## orthorhombic Sn₄SrBa₃O₁₂ (No. 25), uniaxial ε_[100] = +2.4%, ε_⊥ = 0
rigid-ion Morse (force field) results
remark: doubtful
energy relative to the unstrained structure: 6.626 meV atom⁻¹
σ (uniaxial, tension positive): 6.204 GPa

## orthorhombic MoHf₃N₂ (No. 38)
DFT (PBEsol) results
crystal density: 12.89 g/cm^3
⟨d_NN⟩: 2.130 Å
length of lattice vector a: 3.184 Å
unit-cell edge length b: 7.444 Å
c-axis length: 7.171 Å
⟨d⟩ from the Mo site to its 3 NNs: 2.121 Å

## monoclinic Ni₃PdSi₄ (No. 6), (100) plane strained biaxially by +2%
DFT (PBE) results
length of lattice vector a: 5.209 Å
unit-cell edge length b: 3.438 Å
c-axis length: 5.911 Å
crystal density: 6.194 g/cm^3
⟨d_NN⟩: 2.335 Å
shortest bond length from Si to its first coordination sphere: 2.269 Å

## rhombohedral Al₂PBr (No. 166)
DFT (PBE) results
length of lattice vector a: 3.785 Å
c-axis length: 20.07 Å
crystal density: 3.298 g/cm^3
⟨d_NN⟩: 2.654 Å
shortest bond length from Al to its first coordination sphere: 2.540 Å
distance from Al to its farthest first-shell neighbor: 2.540 Å

## monoclinic AlY₆N₇ (No. 12)
DFT (PBE) results
crystal density: 5.570 g/cm^3
⟨d_NN⟩: 2.333 Å
length of lattice vector a: 10.74 Å
unit-cell edge length b: 4.862 Å
c-axis length: 7.593 Å
conventional unit cell angle β: 98.17 deg

## rhombohedral Pt₂Y₂PSb (No. 160)
rev-vdW-DF2 results
theoretical band gap: 0.00 eV

## monoclinic ScYSi₂O₇ (No. 5)
MS2 results
remark: doubtful: it includes the strain energy of another functional's geometry
formation energy: -3.22 eV atom⁻¹

## hexagonal NaK₅S₃ (No. 189), using the K₅NaSe₃ cell parameters
HSE03 results
theoretical band gap: 1.85 eV